crystal  space group  case  theory  result
CsSnSb  R3m, #160  using the RbSnSb cell parameters  HSE12s  theoretical band gap 0.65 eV
InGa₅NP₄As  R3, #146  -  HSE  energy of formation -0.38 eV per atom